Computed values

formula	symmetry	case	theory	remark	highest zone-center phonon frequency [cm-1]
FePtNi$_{10}$	C2/m, No. 12	[010] axis strained by -2.4%, remaining dimensions unchanged	EAM (force field)	without LO-TO splitting	332
La$_{2}$CuAu	Amm2, No. 38	-	DFT (PBEsol)	without LO-TO splitting	125